First-principles data

Q: What does r²SCAN give for O12Tl6U [R-3]?
A: The elastic constant C15 is 6.2 GPa.

Q: What does r²SCAN give for N2SSr4 [Cmcm]?
A: The electron effective mass m* is 0.36 m₀.

Q: What does r²SCAN give for AgS4SiY [P21/m]?
A: The 4d orbital population per Ag atom (occupied states) is 9.9, the Ag 4d-band center vs. VBM (occupied states) is -2.95 eV, the 4d orbital population per Y atom (occupied states) is 1.7, the 3p orbital population per Si atom (occupied states) is 2.2, the 3p orbital population per S atom (occupied states) is 4.7 and the S 3p-band center vs. VBM (occupied states) is -2.56 eV.

Q: What does r2SCAN+rVV10 give for Y2BiAs [R-3m]?
A: The reflectivity for light of wavelength 450 nm is 38 %, the reflectivity for light of wavelength 550 nm is 34 %, the reflectivity for light of wavelength 633 nm is 36 % and the reflectivity for light of wavelength 650 nm is 37 %.

Q: What does r²SCAN give for Ag4Ca2Ga3Sn [P-4m2]?
A: The Fermi-level DOS projected onto Ca 3d orbitals (per eV per Ca atom) is 0.45, the Fermi-level DOS projected onto Ag 4d orbitals (per eV per Ag atom) is 0.076, the Fermi-level DOS projected onto Ga 4s orbitals (per eV per Ga atom) is 0.063, the Fermi-level DOS projected onto Ga 4p orbitals (per eV per Ga atom) is 0.65, the Fermi-level DOS projected onto Sn 5s orbitals (per eV per Sn atom) is 0.065 and the Fermi-level DOS projected onto Sn 5p orbitals (per eV per Sn atom) is 0.42.

Task: estimate the r2SCAN+rVV10 result for Br6Cs2KPu [Fm-3m].
Answer: magnitude of the Pu spin magnetic moment with spin-orbit coupling 4.60 Bohr magnetons and total spin mag. moment incl. SO coupling 4.85 μB per formula unit

Task: estimate the r2SCAN+rVV10 result for Cl6INb3Te [P3m1].
Answer: electron effective mass m* 3.10 m₀

Task: estimate the r²SCAN result for Ag4O3 [C2/c].
Answer: density of states at the Fermi energy 0.20 per eV per atom

Task: estimate the r²SCAN result for Al3AuLa3Sn2 [P-62m].
Answer: 3p orbital population per Al atom (occupied states) 2.1, normalized first moment of the occupied Al 3p projected density of states about EF -3.01 eV, 5s orbital population per Sn atom (occupied states) 1.3, normalized first moment of the occupied Sn 5s projected density of states about EF -7.48 eV, 5p orbital population per Sn atom (occupied states) 2.7 and normalized first moment of the occupied Sn 5p projected density of states about EF -2.26 eV

Task: estimate the r²SCAN result for BaGe2La [Cmcm].
Answer: La quadrupolar coupling magnitude 46.2 MHz, highest nuclear quadrupole resonance frequency of lanthanum 9.82 MHz, electric field gradient Vzz at Ge -9.80 ×10²¹ V/m², electric field gradient asymmetry η at the germanium nucleus 0.83, Ge quadrupolar coupling magnitude 46.4 MHz and highest nuclear quadrupole resonance frequency of germanium 7.29 MHz

Q: What does r²SCAN give for TiPt4 [P4/mmm]?
A: The ΔEf is -0.8 eV atom⁻¹.

Task: estimate the r2SCAN + spin-orbit coupling result for InLi2S4Y [P2/m].
Answer: valence-band spin splitting 0.00 meV, valence-band spin-splitting strength αv 0.00 eV Å, spin splitting of the conduction band 0.00 meV and conduction-band spin-splitting coefficient α 0.00 eV Å